First-principles data

Cs2TlPb2 [C2/c]; GGA-PBE; E$_{form}$: -0.2 eV per atom
Lu$_2$Mn$_6$O$_9$ [Cmcm, orthorhombic]; r²SCAN+U; E$_{form}$: -2.5 eV per atom